Compound; Space group; System; Functional; Remark; Result
LaO5TiY; Pnma, orthorhombic; -; r²SCAN; -; total magnetic moment per atom 0.00 μB per atom
In3Ti2S8; Imm2; (211) surface; r²SCAN; may be polar; surface formation energy 0.32 J/m2
Si5Sn; I-4m2, tetragonal; -; r²SCAN; -; mean atomic volume 21.4 Å3/atom
Mn3O6W; R-3, rhombohedral; -; HSE06; -; calculated E_gap 3.04 eV